Simulation summary

## CdZnSn2O6 (space group Ibca)
HSE06 results
calculated least direct gap: 2.19 eV
calculated band gap with spin-orbit coupling: 2.19 eV

## BaHgTe2 (space group I4/mcm)
HSE06 results
calculated least direct gap: 2.00 eV
calculated band gap with spin-orbit coupling: 1.72 eV